Simulation summary

- As2 Br2 S1 Se1 (space group Pm): RPA@r²SCAN mixing energy relative to AsSBr and AsSeBr in the P21/m structure -0.288 meV/atom